BiLuO₄ (P2/c, No. 13), (001) surface, slab thickness = 10.8 Å
functional: DFT (PBEsol)
VBM depth below vacuum: 7.26 eV

NbTa₂C₃ (Cmcm, No. 63), (001) surface, slab thickness = 6.7 Å
functional: DFT-LDA
E_vac − EF: 3.93 eV

Ba₃SSe₂ (C2/c, No. 15), As_S center, substitution level 1/6
functional: DFT-LDA
cell spin magnetic moment: 1 μB
highest spin moment of any atom: 0.571 μB

rock salt CrN (Fm3̄m, No. 225), (001) surface, slab thickness = 18.2 Å
functional: PBEsol+DMFT
remark: not the ground state
maximum long-time d-shell magnetic moment in the paramagnetic phase: 2.822 μB
max. d-shell μ_inst: 3.049 μB

SrAg6Zn6 (C2/m)
functional: r2SCAN meta-GGA
density of states N(E) averaged over approximately EF ± 0.4 eV: 0.310 states/eV per atom

HfS2Br2, Te substituting for S (site 2 of 2) in a sheet, 1 in 12
functional: HSE06 hybrid DFT
substitution energy E_sub: 0.88 eV

In₂Ag₂MgSr (P3̄m1, No. 164)
functional: DFT (PBEsol)
lowest zone-center optical phonon frequency (negative if imaginary): 51.82 cm^-1

U2Co2In (P4/mbm), Zn substituting for In, 25% Zn
functional: SG4
density of states N(E) averaged over approximately EF ± 0.4 eV: 1.805 states/eV per atom